Calculated properties

formula & symmetry & case & theory & result \\
\hline
Bi3In2 & #220 & - & r2SCAN & net magnetization 0.00 μ_B/atom \\
ScHf3 & P63/mmc & start: r²SCAN & G₀W₀@r2SCAN & G0W0 electron lifetime at 2 eV 4.6 fs; λ_IMFP of electrons at an energy of 2 eV (G0W0) 1.2 nm; hot-hole lifetime at 2 eV (G0W0) 2.5 fs; inelastic mean free path (IMFP) of 2 eV holes from G₀W₀ 0.9 nm; λ_IMFP of electrons at an energy of 5 eV (G0W0) 0.3 nm \\